Task: estimate the HSE06 hybrid DFT result for CuAg3Al4O8 (copper silver aluminum oxide) [R-3m].
Answer: ΔH_f -2.06 eV per atom

Q: What does optB88-vdW give for Sn4PtS8Se2 [Cm]?
A: The ΔH_f is -0.45 eV per atom.

Task: estimate the r2SCAN meta-GGA result for LaNiO6I [P312].
Answer: ΔH_f -1.63 eV per atom

Q: What does PET-MAD-S 1.6 (machine-learned potential) give for Ga3Al4N3As4 [Imm2]?
A: The ΔH_f is -0.45 eV per atom.

Q: What does TM give for CaAgBi intermetallic [Pnma] (remark: doubtful: it includes the strain energy of another functional's geometry)?
A: The ΔH_f is -0.54 eV per atom.

Q: What does r²SCAN+D3(BJ)-ATM give for ordered Sc0.375In0.125Al0.5N [Pm]?
A: The ΔH_f is -1.51 eV per atom.

Task: estimate the r2SCAN meta-GGA result for La3Co3Sb (lanthanum cobalt antimonide) [P63/m] (remark: doubtful).
Answer: ΔH_f -0.37 eV per atom

Q: What does MACE-MPA-0 (machine-learned potential) give for TaPt5 intermetallic [Cmmm]?
A: The ΔH_f is -0.55 eV per atom.

Task: estimate the SG4 result for Ba3In2As2P2 [Cm] (remark: doubtful: it includes the strain energy of another functional's geometry).
Answer: ΔH_f -0.77 eV per atom

Task: estimate the HSE06 hybrid DFT result for La2AuSb4 (lanthanum gold antimonide) [P-4m2] (remark: doubtful: it includes the strain energy of another functional's geometry).
Answer: ΔH_f -0.94 eV per atom

Q: What does BEEF-vdW give for ordered SnW0.5Mo0.5S4 [P-6m2]?
A: The ΔH_f is -0.40 eV per atom.

Task: estimate the GGA-PBEsol result for Cr2MnZnF8 (chromium manganese zinc fluoride) [C2/m] (remark: not the ground state).
Answer: ΔH_f -2.18 eV per atom